{"formula": "BaLiB9O15", "sg": "R3c", "xc": "r²SCAN", "density ρ [g/cm^3]": 2.68}
{"formula": "BiAsSe", "sg": "C2/m", "xc": "r2SCAN+rVV10", "density ρ [g/cm^3]": 7.30}
{"formula": "SnV5", "sg": "Cmmm", "xc": "r²SCAN", "density ρ [g/cm^3]": 7.06}
{"formula": "AlFe4", "sg": "I4/m", "xc": "r²SCAN", "remark": "elastically unstable", "density ρ [g/cm^3]": 6.83}
{"formula": "Mo2P3O12", "sg": "P1", "xc": "r2SCAN+U", "density ρ [g/cm^3]": 3.32}
{"formula": "GaAu3La2Ge4", "sg": "P-4m2", "xc": "r²SCAN", "density ρ [g/cm^3]": 9.69}
{"formula": "BaBF5", "sg": "Pmn2_1", "xc": "r²SCAN", "density ρ [g/cm^3]": 4.25}
{"formula": "Ag2Zr3Mg2", "sg": "Cmmm", "xc": "r²SCAN", "density ρ [g/cm^3]": 5.96}
{"formula": "SnGaPdIrSr", "sg": "P4/nmm", "xc": "r²SCAN", "density ρ [g/cm^3]": 8.99}
{"formula": "Zn4PdBa2Si3", "sg": "P-4m2", "xc": "r²SCAN", "density ρ [g/cm^3]": 5.88}
{"formula": "NiLaO3", "sg": "R-3c", "xc": "r2SCAN+U", "density ρ [g/cm^3]": 7.17, "measured": "density = 7.219 g/cm³ (rhombohedral)"}
{"formula": "TiCr4CuSe8", "sg": "F-43m", "xc": "r²SCAN", "density ρ [g/cm^3]": 5.38}
{"formula": "PbKRbO3", "sg": "C2/c", "xc": "r²SCAN", "density ρ [g/cm^3]": 5.32}
{"formula": "InAg3Ba", "sg": "I4mm", "xc": "r²SCAN", "density ρ [g/cm^3]": 7.30}
{"formula": "RuFe3", "sg": "Pmmn", "xc": "r²SCAN", "density ρ [g/cm^3]": 8.94}
{"formula": "La5Ge3", "sg": "P63/mcm", "xc": "r²SCAN", "density ρ [g/cm^3]": 6.17}